First-principles data

Ru2PtAl3 [P4/mmm], (101) surface, 11.4 Å film by HSE06 (remark: doubtful) => work function 3.87 eV
AlB<sub>2</sub> (aluminum diboride) [P6/mmm] by r²SCAN+D3(BJ) => density of states within about 0.2 eV of the Fermi level 0.116 states/eV per atom
B<sub>2</sub>NP [R3m] by PET-MAD-S 1.6 (machine-learned potential) (remark: without LO-TO splitting) => highest zone-center phonon frequency 1128 cm-1
NiAs-type aluminum phosphide, neutral vacancy on the P sublattice (V<sub>P</sub>), 48 atoms per supercell by PBEsol => density of states within about 0.4 eV of the Fermi level 0.147 states/eV per atom